- Hg2Zn2SeTe3 (P-4m2), V substituting for Zn, 1 in 8: HSE (remark: doubtful: it includes the strain energy of another functional's geometry) substitution energy -0.2 eV
- orthorhombic BiSbTe (Pnma, orthorhombic), antimony-site tin, 1 out of 8: r²SCAN substitution energy 0.5 eV
- tetragonal Fe2B (I4/mcm), Cd substituting for Fe, 1 in 16: GGA-PBEsol substitution energy 3.1 eV
- tetragonal AlGa2InAs4 (P-42m, tetragonal), indium-site tin, 1 out of 4: SevenNet-l3i5 (machine-learned potential) substitution energy 0.5 eV